Simulation summary

At the r2SCAN meta-GGA level, Y3Pd4P4 (space group Immm) shows an average interband ε₂ between 800 and 2500 nm of 19. At the r2SCAN meta-GGA level, TaMo2B4 (space group Immm) shows an average interband ε₂ between 800 and 2500 nm of 56.